Calculated properties

crystal & space group & case & method & remark & result \\
\hline
hematophanite (Pb4Fe3O8Cl) & - & at a pressure of 12 GPa & GGA-PBEsol & doubtful: the average over energy may be far from the value at the Fermi level itself, and can even change the other way & density of states within about 0.4 eV of the Fermi energy 0.415 states/eV per atom \\
CuSn2Sb3 & Cm & under biaxial strain of +0.5% in the (001) plane & vdW-DF & - & density of states within about 0.4 eV of the Fermi energy 0.222 states/eV per atom \\
TiSn2NbSe8 & P3m1 & - & optB88-vdW & - & density of states within about 0.4 eV of the Fermi energy 0.369 states/eV per atom \\
AsO & Cmc21 & at a pressure of 4.5 GPa & OFR2 & - & density of states within about 0.4 eV of the Fermi energy 0.229 states/eV per atom \\
TaW3S2Se6 & P-6m2 & - & v2-sregTM & - & density of states within about 0.4 eV of the Fermi energy 0.178 states/eV per atom \\
ZrTiIr4Cu2 & P4/mmm & under biaxial strain of +2% in the (100) plane & r²SCAN & - & density of states within about 0.4 eV of the Fermi energy 0.716 states/eV per atom; strain-induced change in total energy 11.05 meV atom⁻¹; mean biaxial stress (tension positive) 6.142 GPa \\
Hf3MnPd12 & P4/mmm & +4.5% shear strain between [001] and [110] & HSE & - & density of states within about 0.4 eV of the Fermi energy 0.188 states/eV per atom; spin polarization near EF 1.58 %; strain-induced change in total energy 10.17 meV atom⁻¹; shearing stress (τ) 4.592 GPa \\
PdPt2Ni8 & C2/m & - & r²SCAN & - & density of states within about 0.4 eV of the Fermi energy 1.103 states/eV per atom; spin polarization near EF -72.87 %; largest single-site spin moment (m_max) 0.903 μB \\
Cu2ZnGaTe4 & Fmm2 & - & WC & - & density of states within about 0.4 eV of the Fermi energy 0.423 states/eV per atom \\
Mg2V3O8 & C2/m & under biaxial strain of +3% in the (001) plane & GGA-PBEsol & - & density of states within about 0.4 eV of the Fermi energy 0.310 states/eV per atom; spin polarization near EF 49.97 %; largest single-site spin moment (m_max) 0.861 μB; strain-induced change in total energy 10.71 meV atom⁻¹; mean biaxial stress (tension positive) 5.861 GPa \\
Fe2Si & P-3m1 & no spin & OFR2 & - & density of states within about 0.4 eV of the Fermi energy 1.357 states/eV per atom \\
Mo2C & Pbcn & under biaxial strain of +1.5% in the (100) plane & OFR2 & - & density of states within about 0.4 eV of the Fermi energy 0.567 states/eV per atom \\
CrRhPtPd & P4mm & under biaxial strain of +3% in the (100) plane & vdW-DF2 & - & density of states within about 0.4 eV of the Fermi energy 1.036 states/eV per atom; largest single-site spin moment (m_max) 2.108 μB \\
AuC4P3 & Ima2 & - & rev-vdW-DF2 & - & density of states within about 0.4 eV of the Fermi energy 0.134 states/eV per atom \\
NbO2 & P-6m2 & - & r²SCAN+D3(BJ) & - & density of states within about 0.4 eV of the Fermi energy 0.591 states/eV per atom \\
tetragonal Mo5Si3 & I4/mcm & at 6 GPa & r²SCAN & - & density of states within about 0.4 eV of the Fermi energy 0.589 states/eV per atom \\
V3O & I-42m & - & HSE & - & density of states within about 0.4 eV of the Fermi energy 0.498 states/eV per atom \\
Mn2Fe2Al7 & C2/m & - & BEEF-vdW & - & density of states within about 0.4 eV of the Fermi energy 0.637 states/eV per atom; spin polarization near EF -21.26 %; largest single-site spin moment (m_max) 1.835 μB \\
Mg4Pd3Cu & Cmcm & - & HSE12s & - & density of states within about 0.4 eV of the Fermi energy 0.290 states/eV per atom \\
Fe3Pt12Al & P4/mmm & +2.25% biaxial strain in the (001) plane & HISS & - & density of states within about 0.4 eV of the Fermi energy 0.303 states/eV per atom; spin polarization near EF -18.54 %; largest single-site spin moment (m_max) 4.003 μB \\
MgRh4Al3 & I4/mmm & - & MGGAC & - & density of states within about 0.4 eV of the Fermi energy 0.185 states/eV per atom \\
Hf3TiBi2As2 & P3m1 & - & vdW-DF-cx & - & density of states within about 0.4 eV of the Fermi energy 0.377 states/eV per atom \\
Sc2Zn3Si & Fmmm & - & r²SCAN+SOC & - & density of states within about 0.4 eV of the Fermi energy 0.511 states/eV per atom \\
Au2ZnGa3 & P-4m2 & - & GGA-PBEsol & - & density of states within about 0.4 eV of the Fermi energy 0.336 states/eV per atom \\